First-principles data

Q: What does r2SCAN+rVV10 give for the (110) facet of BaPdS₂ [Cmcm] (top layer Ba, then S, from the bulk band edges)?
A: The electron affinity is 3.15 eV.

Task: estimate the r2SCAN+rVV10 result for the (100) surface of Nb3Se5Cl7 [P21/m] (ending in 2 Cl over Se, Nb and Se2Cl, from the bulk band edges).
Answer: electron affinity 4.79 eV

Q: What does r²SCAN give for the (103) facet of barium manganese arsenide [I4/mmm] (top layer Mn, then As, from the bulk band edges)?
A: The electron affinity is 3.06 eV.

Q: What does HSE06 give for the (110) surface of Cu2Al2Te3S [C2] (ending in S over Al, from the bulk band edges)?
A: The electron affinity is 3.57 eV.

Q: What does r2SCAN+U give for the (101̄1) facet of MgZnMnF₆ [P3̄1c] (top layer F, then Zn and F, from the bulk band edges)?
A: The electron affinity is 2.80 eV.

Q: What does r2SCAN+rVV10 give for the (100) surface of HgZnSe2 [Pna21] (ending in HgZnSe2 over HgZnSe2, from the bulk band edges)?
A: The electron affinity is 5.21 eV.

Q: What does r²SCAN give for the (310) facet of cubic lead titanium oxide [Pm3̄m] (top layer a half layer of O, then PbTiO, from the bulk band edges)?
A: The electron affinity is 3.52 eV.

Q: What does r²SCAN give for the (100) surface of BaCu4S3 [Cmcm] (ending in BaCu4S3 over BaCu4S3, from the bulk band edges)?
A: The electron affinity is 3.70 eV.

Q: What does r2SCAN+rVV10 give for the (311) facet of SiAs₄Se₈ [F4̄3m] (top layer As, then a half layer of Se and As, from the bulk band edges)?
A: The electron affinity is 4.39 eV.

Q: What does r²SCAN give for the (010) facet of ZnAlON [Pca2₁] (top layer ZnO, then AlN, from the bulk band edges)?
A: The electron affinity is 3.16 eV.

Q: What does HSE06 give for the (105) surface of Ag3Ga2AlSe6 [I-4] (ending in Ag over Se, Ag, GaSe, Se, GaSe, Ag, Se, Ag and AlSe, from the bulk band edges)?
A: The electron affinity is 4.37 eV.

Q: What does HSE06 give for the (001) facet of AgSc(SO₄)₂ [C2/m] (top layer a half layer of Ag, then O, from the bulk band edges)?
A: The electron affinity is 1.86 eV.

Q: What does r2SCAN+U give for the (010) facet of Ba₂YWO₆ [C2/m] (top layer YWO₄, then O, from the bulk band edges)?
A: The electron affinity is 2.32 eV.

Experimentally, Ga2O3 (C2/m) has an electron affinity of 4 eV (approximate).
Q: What does HSE06 give for the (0001) facet of corundum-type gallia (top layer Ga, then 3 O, from the bulk band edges)?
A: The electron affinity is 3.11 eV.

Q: What does r²SCAN give for the (010) facet of CuAlTeSe [Cc] (top layer Cu, then AlTeSe, from the bulk band edges)?
A: The electron affinity is 3.70 eV.

Task: estimate the HSE06 result for the (001) surface of ZnNiP4O12 [C2/c] (ending in O over O and O, from the bulk band edges).
Answer: electron affinity 3.94 eV

Task: estimate the r²SCAN result for the (0001) facet of Ho₂CF₂ [P3̄m1] (top layer F, then Ho, from the bulk band edges) (remark: 4f levels left out).
Answer: electron affinity 2.63 eV

Task: estimate the HSE06 result for the (100) surface of Sr2CuGaO3S [P4/nmm] (ending in Sr2CuGaO3S over Sr2CuGaO3S, from the bulk band edges).
Answer: electron affinity 1.92 eV

Measurements on TlI (Cmcm) find an electron affinity of 3 eV (p-type).
Q: What does HSE06 give for the (010) facet of orthorhombic thallous iodide (top layer Tl, then I, from the bulk band edges)?
A: The electron affinity is 2.77 eV.

Q: What does HSE06 give for the (100) facet of zirconium pyrovanadate [Pa3̄] (top layer O, then V, from the bulk band edges)?
A: The electron affinity is 5.89 eV.

Q: What does HSE06 give for the (11-20) surface of SrAs [P-62m] (ending in 2 Sr over Sr and 6 As, from the bulk band edges)?
A: The electron affinity is 1.60 eV.

Task: estimate the r²SCAN result for the (112̄0) facet of ZnP₂N₄ [R3̄] (top layer ZnP₂, then 6 N, from the bulk band edges).
Answer: electron affinity 1.53 eV

Task: estimate the r2SCAN+rVV10 result for the (001) facet of magnesium telluride [P4₂/mnm] (top layer MgTe, then MgTe, from the bulk band edges).
Answer: electron affinity 2.77 eV

Q: What does HSE06 give for the (100) facet of pyroxene-type BiGaO₃ (top layer a half layer of O, then O and BiGa, from the bulk band edges)?
A: The electron affinity is 3.25 eV.

Q: What does r2SCAN+U give for the (110) facet of alpha-manganese sulphate (top layer O, then S and 2 O, from the bulk band edges)?
A: The electron affinity is 4.48 eV.

Q: What does HSE06 give for the (101) facet of In₃GaSb₄ [I4̄2m] (top layer a half layer of Sb, then In, from the bulk band edges)?
A: The electron affinity is 4.25 eV.

Task: estimate the HSE06 result for the (0001) surface of Zr2N2S [P-3m1] (ending in half a plane of S over Zr, from the bulk band edges).
Answer: electron affinity 5.27 eV

Task: estimate the HSE06 result for the (111̄) facet of C₁₀H₈CoN₂S₂ [C2/c] (top layer H (out of CoH), then C, N, H (out of CH), C, a half layer of C, H, C (out of CH), C, C₄H₄S₂, CN, H, Co (out of CoH) and CoH, from the bulk band edges).
Answer: electron affinity 3.42 eV

Task: estimate the HSE06 result for the (10-14) surface of rhombohedral La2NiMnO6 [R-3] (ending in 2 O over La2NiMnO2, from the bulk band edges).
Answer: electron affinity 3.85 eV

Q: What does r2SCAN+U give for the (011̄2) facet of MnSnF₆ [R3̄] (top layer F, then 2 F, from the bulk band edges)?
A: The electron affinity is 5.13 eV.

Q: What does HSE06 give for the (010) facet of C₅H₉CdClN₂S₃ [P1̄] (top layer S, then C, H, H and H, from the bulk band edges)?
A: The electron affinity is 2.42 eV.

Task: estimate the r²SCAN result for the (011̄1) facet of BaCa₂MgSi₂O₈ [P3̄] (top layer a half layer of BaCa₂, then O, from the bulk band edges).
Answer: electron affinity -1.59 eV